Calculated properties

With r2SCAN meta-GGA, we obtain for DyTm5N6 (C2/m) a hole mass (at 3° from [10−1]) of 0.47 m_e and a hole mass (across that direction) of 0.48 m_e.
Calculations on Tl2SiTe3 (P-1, #2) with r2SCAN+rVV10 yield a field gradient Vzz (Si) of -1.70 ×10²¹ V/m² and a field gradient's asymmetry (Si) of 0.85.